Computed values

Formula & Symmetry & Case & Functional & Remark & Result \\
\hline
C$_{26}$H$_{18}$N$_4$Ni & Cmc2$_1$ & - & rVV10 & doubtful & hole effective mass m$_h$* harmonically averaged over directions 5.481 m0 \\
KSbTe$_2$ & R3m & - & DFT (PBEsol) & - & hole effective mass m$_h$* harmonically averaged over directions 0.788 m0; G$_{Hill}$ 15.18 GPa; isotropic Young's modulus in the Voigt–Reuss–Hill (VRH) scheme 38.67 GPa; elastic modulus C$_{11}$ 49.11 GPa; elastic modulus C$_{12}$ 18.82 GPa \\
C$_7$H$_6$FN$_3$O$_4$S$_2$ & P1 & under biaxial strain of -1.2% in the (001) plane & r2SCAN+D3(BJ) & doubtful: the cell isn't fully relaxed & hole effective mass m$_h$* harmonically averaged over directions 5.381 m0; E(ε) − E(0) 0.183 meV/atom; half-trace of the in-plane stress tensor (compression negative) -0.358 GPa \\
ScSn2TaO6 & Fm-3m & - & SCAN & - & hole effective mass m$_h$* harmonically averaged over directions 0.408 m0; median energy of optical transitions 5.560 eV \\
CaGaAlSe2TeS & P1 & - & DFT (r2SCAN) & - & hole effective mass m$_h$* harmonically averaged over directions 1.283 m0 \\
ZnCd$_4$STe$_4$ & Cm & - & DFT (PBEsol) & - & hole effective mass m$_h$* harmonically averaged over directions 0.153 m0 \\
AuScSr$_2$O$_6$ & Fm$\bar{3}$m & - & DFT (PBEsol) & doubtful & hole effective mass m$_h$* harmonically averaged over directions 2.120 m0 \\
scheelite-type LuVO4 & I41/a & +0.75% shear strain between [001] and [100] & DFT (PBEsol) & - & hole effective mass m$_h$* harmonically averaged over directions 1.998 m0; E(ε) − E(0) 0.119 meV/atom; shear component of the stress tensor 0.445 GPa \\
Sr2NH & Fd-3m & - & r2SCAN+D3(BJ) & - & hole effective mass m$_h$* harmonically averaged over directions 4.643 m0 \\
AuNa$_3$Te$_2$ & I4$_1$32 & uniaxial strain ε = +3.6% along [111] & DFT (PBEsol) & doubtful & hole effective mass m$_h$* harmonically averaged over directions 1.973 m0 \\
CaAgTeF & P4/nmm & +1% uniaxial strain along [001], other dimensions held & AM05 & doubtful & hole effective mass m$_h$* harmonically averaged over directions 0.412 m0 \\
MgCa$_2$Te$_3$ & Immm & - & DFT (PBEsol) & - & hole effective mass m$_h$* harmonically averaged over directions 0.323 m0; G$_{Hill}$ 25.78 GPa; isotropic Young's modulus in the Voigt–Reuss–Hill (VRH) scheme 64.46 GPa; Poisson's ratio from the Hill-averaged bulk and shear moduli 0.250; longitudinal acoustic velocity (polycrystalline average) 4.112 km/s \\